a-SiO2 (4.1 OH/nm²), reaction [C2H3O2]* + Ru(EtCp)(NC4H4) → EtCp* + [C2H3O2]Ru(NC4H4) (Ru(EtCp)(NC4H4) = (ethylcyclopentadienyl)(pyrrolyl)ruthenium) at a full inhibitor layer of acetic acid (bound by AcOH + OH* → C2H3O2* + H2O; 3.4 per nm²), less one molecule per cell,, cell footprint 1.45 nm², gas pressure set to 10 Pa / transition-state theory on HSE06-D3(BJ)//r2SCAN+rVV10 (remark: not checked against measurements; from a constrained structure, not a true saddle; one patch of a glass that a learned potential made; the slab has a lower form; with estimated vibrations) / log10 of the net rate per site in s⁻¹, ignoring competing reactions (150 °C): -34.9 / log10 of the net rate per site in s⁻¹, ignoring competing reactions (250 °C): -28.6 / log10 of the net rate per site in s⁻¹, ignoring competing reactions (350 °C): -24.3
clean (111) surface of copper, reaction SiMe2(C2H4CF3)(NMe2) → SiMe2(C2H4CF3)* + NMe2* (SiMe2(C2H4CF3)(NMe2) = (dimethylamino)dimethyl(3,3,3-trifluoropropyl)silane), cell footprint 0.88 nm², gas pressure set to 10 Pa / transition-state theory on optB88-vdW//r2SCAN+rVV10 (remark: r2SCAN+rVV10 missed its lab check on sticking probabilities; crowded by its periodic images; the product can fall back, so it assumes a further step that takes 1 s; with estimated vibrations) / log10 of the net rate per site in s⁻¹, ignoring competing reactions (150 °C): -11.9 / log10 of the net rate per site in s⁻¹, ignoring competing reactions (250 °C): -11.9 / log10 of the net rate per site in s⁻¹, ignoring competing reactions (350 °C): -12.4 / log10 of the net rate per site in s⁻¹, ignoring competing reactions (450 °C): -12.7
AlN(0001) with 0.75 ML NH2 + 0.25 ML NH3 on the surface Al atoms, reaction N-H* + Mo(NMe2)4 → N-Mo(NMe2)3* + HNMe2 (Mo(NMe2)4 = tetrakis(dimethylamido)molybdenum), cell footprint 1.00 nm², gas pressure set to 10 Pa / transition-state theory on r2SCAN+rVV10 (remark: this method missed its lab check on sticking probabilities; a lower path may exist; a structure isn't fully relaxed; crowded by its periodic images; its electronic state is in doubt; the polar slab has an unscreened field) / log10 of the net rate per site in s⁻¹, ignoring competing reactions (150 °C): -16.1 / log10 of the net rate per site in s⁻¹, ignoring competing reactions (250 °C): -13.9 / log10 of the net rate per site in s⁻¹, ignoring competing reactions (350 °C): -12.4 / log10 of the net rate per site in s⁻¹, ignoring competing reactions (450 °C): -11.2
clean (0001) surface of ruthenium, reaction RuCp2 → C10H9Ru* + H* (by C-H scission; RuCp2 = bis(cyclopentadienyl)ruthenium) at a full inhibitor layer of acetic acid (bound by AcOH → C2H3O2* + ½ H2; 7.6 per nm²), less one molecule per cell,, cell footprint 1.57 nm², gas pressure set to 10 Pa / transition-state theory on rev-vdW-DF2//r2SCAN+rVV10 (remark: not checked against measurements; assumes that the H is carried off; with estimated vibrations) / log10 of the net rate per site in s⁻¹, ignoring competing reactions (150 °C): -29.1 / log10 of the net rate per site in s⁻¹, ignoring competing reactions (250 °C): -23.7 / log10 of the net rate per site in s⁻¹, ignoring competing reactions (350 °C): -19.9
bare TiN(100), reaction Hf(NMe2)4 → C8H23HfN4* + H* (by C-H scission, on the surface's metal atoms; Hf(NMe2)4 = tetrakis(dimethylamido)hafnium) at a full inhibitor layer of aniline (bound by aniline → C6H6N* + ½ H2; 4.5 per nm²), 1.78 nm² cell, gas at 10 Pa / transition-state theory on optB88-vdW//r2SCAN+rVV10 (remark: not checked against measurements; from a constrained structure, not a true saddle; its electronic state is in doubt; the final products' energy is unknown; with estimated vibrations) / log10 of the net rate per site in s⁻¹, ignoring competing reactions (150 °C): -37.5 / log10 of the net rate per site in s⁻¹, ignoring competing reactions (250 °C): -31.7 / log10 of the net rate per site in s⁻¹, ignoring competing reactions (350 °C): -27.8
clean (110) surface of tungsten, reaction Mo(CO)6 → Mo(CO)5* + CO*, cell footprint 1.13 nm², gas pressure set to 10 Pa / transition-state theory on rev-vdW-DF2//r2SCAN+rVV10 (remark: this method missed its lab check on sticking probabilities; from a constrained structure, not a true saddle; the adsorbed molecule has a nearly broken bond; with estimated vibrations) / log10 of the net rate per site in s⁻¹, ignoring competing reactions (150 °C): 4.2 / log10 of the net rate per site in s⁻¹, ignoring competing reactions (250 °C): 4.1 / log10 of the net rate per site in s⁻¹, ignoring competing reactions (350 °C): 4.1 / log10 of the net rate per site in s⁻¹, ignoring competing reactions (450 °C): 4.0
a-HfO2 (6.7 OH/nm²), reaction O-[C6H11]* + Hf(NMe2)4 → O-Hf(NMe2)3* + [C6H11]NMe2 (Hf(NMe2)4 = tetrakis(dimethylamido)hafnium) at a full inhibitor layer of 3-hexyne (bound by hexyne + H* → C6H11*; 2.5 per nm²), cell footprint 1.19 nm², gas pressure set to 10 Pa / transition-state theory on ωB97M-V//r2SCAN+rVV10 (remark: not checked against measurements; an unconfirmed saddle; one patch of a glass that a learned potential made; the separated products may be too high; with estimated vibrations) / log10 of the net rate per site in s⁻¹, ignoring competing reactions (150 °C): -12.4 / log10 of the net rate per site in s⁻¹, ignoring competing reactions (250 °C): -11.2 / log10 of the net rate per site in s⁻¹, ignoring competing reactions (350 °C): -10.4
clean (110) surface of molybdenum, reaction [C6H6N]* + Mo(NtBu)2(NMe2)2 → NMe2* + [C6H6N]Mo(NtBu)2(NMe2)* (Mo(NtBu)2(NMe2)2 = bis(tert-butylimido)bis(dimethylamido)molybdenum) at a full inhibitor layer of aniline (bound by aniline → C6H6N* + ½ H2; 2.6 per nm²), less one molecule per cell,, cell footprint 1.54 nm², gas pressure set to 10 Pa / transition-state theory on r2SCAN+rVV10 (remark: not checked against measurements; an unconfirmed saddle; the product can fall back, so it assumes a further step that takes 1 s; with estimated vibrations) / log10 of the net rate per site in s⁻¹, ignoring competing reactions (150 °C): 1.9 / log10 of the net rate per site in s⁻¹, ignoring competing reactions (250 °C): -2.2 / log10 of the net rate per site in s⁻¹, ignoring competing reactions (350 °C): -4.9
a-TiO2 (4.1 OH/nm²), reaction HfI4 → HfI3* + I*, cell footprint 1.46 nm², gas pressure set to 10 Pa / transition-state theory on HSE06-D3(BJ)//r2SCAN+rVV10 (remark: r2SCAN+rVV10 missed its lab check on sticking probabilities; one patch of a glass that a learned potential made; other bonds change too; the product can fall back, so it assumes a further step that takes 1 s; with estimated vibrations) / log10 of the net rate per site in s⁻¹, ignoring competing reactions (150 °C): -8.4 / log10 of the net rate per site in s⁻¹, ignoring competing reactions (250 °C): -6.9 / log10 of the net rate per site in s⁻¹, ignoring competing reactions (350 °C): -5.9 / log10 of the net rate per site in s⁻¹, ignoring competing reactions (450 °C): -5.2
clean (0001) surface of cobalt, reaction MoCl5 → MoCl4* + Cl* at a full inhibitor layer of bis(dimethylamino)dimethylsilane (bound by SiMe2(NMe2)2 → SiC6H17N2* + ½ H2; 0.7 per nm²), cell footprint 1.47 nm², gas pressure set to 10 Pa / transition-state theory on optB88-vdW//r2SCAN+rVV10 (remark: not checked against measurements; its electronic state is in doubt; other bonds change too; with estimated vibrations) / log10 of the net rate per site in s⁻¹, ignoring competing reactions (250 °C): 4.1 / log10 of the net rate per site in s⁻¹, ignoring competing reactions (400 °C): 4.1 / log10 of the net rate per site in s⁻¹, ignoring competing reactions (550 °C): 4.0
amorphous Si3N4 surface with 4.3 NH2 nm⁻² and 4.3 NH nm⁻², reaction [C2H3O2]* + Ru(EtCp)(NC4H4) → EtCp* + [C2H3O2]Ru(NC4H4) (Ru(EtCp)(NC4H4) = (ethylcyclopentadienyl)(pyrrolyl)ruthenium) at a full inhibitor layer of acetic acid (bound by AcOH + NH2* → C2H3O2* + NH3; 4.3 per nm²), less one molecule per cell,, cell footprint 1.16 nm², gas pressure set to 10 Pa / transition-state theory on HSE06-D3(BJ)//r2SCAN+rVV10 (remark: not checked against measurements; from a constrained structure, not a true saddle; its edge-sharing tetrahedra may be unusually reactive; one patch of a glass that a learned potential made; the final products' energy is unknown; the slab has a lower form; with estimated vibrations) / log10 of the net rate per site in s⁻¹, ignoring competing reactions (150 °C): -53.5 / log10 of the net rate per site in s⁻¹, ignoring competing reactions (250 °C): -43.6 / log10 of the net rate per site in s⁻¹, ignoring competing reactions (350 °C): -36.9
bare TiSi2 (C54) (001), reaction MoO2Br2 → MoO2* + Br* + Br* (in which further bonds part too), cell footprint 1.57 nm², gas pressure set to 10 Pa / transition-state theory on r2SCAN+rVV10 (remark: this method missed its lab check on sticking probabilities; a lower path may exist; includes a rearrangement of the surface; its electronic state is in doubt; other bonds change too; the slab has a lower form) / log10 of the net rate per site in s⁻¹, ignoring competing reactions (150 °C): 4.2 / log10 of the net rate per site in s⁻¹, ignoring competing reactions (250 °C): 4.1 / log10 of the net rate per site in s⁻¹, ignoring competing reactions (350 °C): 4.1 / log10 of the net rate per site in s⁻¹, ignoring competing reactions (450 °C): 4.0
a-InGaZnO4 (6.9 OH/nm²), reaction Mo(CO)6 → Mo(CO)5* + CO, cell footprint 1.16 nm², gas pressure set to 10 Pa / transition-state theory on ωB97M-V//r2SCAN+rVV10 (remark: r2SCAN+rVV10 missed its lab check on sticking probabilities; one patch of a glass that a learned potential made; the slab has a lower form) / log10 of the net rate per site in s⁻¹, ignoring competing reactions (150 °C): -5.2 / log10 of the net rate per site in s⁻¹, ignoring competing reactions (250 °C): -4.3 / log10 of the net rate per site in s⁻¹, ignoring competing reactions (350 °C): -3.6 / log10 of the net rate per site in s⁻¹, ignoring competing reactions (450 °C): -3.1
a-Al2O3 (7.2 OH/nm²), reaction [C5H9O2]* + MoO2Cl2 → Cl* + [C5H9O2]MoO2Cl* at a full inhibitor layer of pivalic acid (bound by tBuCOOH + OH* → C5H9O2* + H2O; 3.6 per nm²), cell footprint 1.11 nm², gas pressure set to 10 Pa / transition-state theory on HSE06-D3(BJ)//r2SCAN+rVV10 (remark: not checked against measurements; a higher saddle may lie on the way; an unconfirmed saddle; one patch of a glass that a learned potential made; the product can fall back, so it assumes a further step that takes 1 s; the slab has a lower form; with estimated vibrations) / log10 of the net rate per site in s⁻¹, ignoring competing reactions (250 °C): -21.7 / log10 of the net rate per site in s⁻¹, ignoring competing reactions (400 °C): -19.8 / log10 of the net rate per site in s⁻¹, ignoring competing reactions (550 °C): -18.6
a-Ta2O5 (4.7 OH/nm²), reaction Mo(CO)6 → Mo(CO)5* + CO, cell footprint 1.27 nm², gas pressure set to 10 Pa / transition-state theory on rev-vdW-DF2//r2SCAN+rVV10 (remark: this method missed its lab check on sticking probabilities; one patch of a glass that a learned potential made; the slab has a lower form) / log10 of the net rate per site in s⁻¹, ignoring competing reactions (150 °C): -9.0 / log10 of the net rate per site in s⁻¹, ignoring competing reactions (250 °C): -7.3 / log10 of the net rate per site in s⁻¹, ignoring competing reactions (350 °C): -6.2 / log10 of the net rate per site in s⁻¹, ignoring competing reactions (450 °C): -5.4
amorphous WO3 surface bearing 4.1 OH groups per square nanometer, a model of the native oxide on W metal, reaction O-H* + MoO2Cl2 → O-MoO2Cl* + HCl at a full inhibitor layer of ethanol (bound by EtOH + OH* → C2H5O* + H2O; 3.4 per nm²), cell footprint 1.46 nm², gas pressure set to 10 Pa / transition-state theory on optB88-vdW//r2SCAN+rVV10 (remark: not checked against measurements; one patch of a glass that a learned potential made; with estimated vibrations) / log10 of the net rate per site in s⁻¹, ignoring competing reactions (250 °C): -2.2 / log10 of the net rate per site in s⁻¹, ignoring competing reactions (400 °C): -1.7 / log10 of the net rate per site in s⁻¹, ignoring competing reactions (550 °C): -1.4